Simulation summary

Nb2Mn3Zn (space group P6_3/mmc) | DFT (r2SCAN) | maximum local magnetic moment: 3.10 μB | Js: 0.00 T | magnitude of the spin polarisation P at the Fermi energy: 0.00 % | energy of the lowest non-ferromagnetic order relative to the ferromagnetic state: -240 meV per magnetic atom
PtSiS (space group Pca2_1) | DFT (r2SCAN) | net magnetization: 0.0 μB/atom